crystal, symmetry, case, theory, first inflection point of the S K-edge with a full core hole [eV], energy of the first absorption maximum at the sulfur K edge in the full-core-hole (FCH) approximation [eV], S K-edge XANES first-peak cross section (full core hole) [Mb], energy of the strongest S K-edge peak (full core hole) [eV]
Sc₂AsS, No. 166, "element: S, hole: whole", "r²SCAN, with a whole hole", 2471.4, 2472.6, 0.123, 2477.8